{"compound": "α-quartz silica", "system": "V(O)-V(O) associate, -1 charge state, S = 1/2, symmetry close to C2", "method": "PBEsol on HSE06 geometries", "integrated spin density summed over all O sites [electrons]": 0.27, "integrated spin density summed over all Si sites [electrons]": 0.73}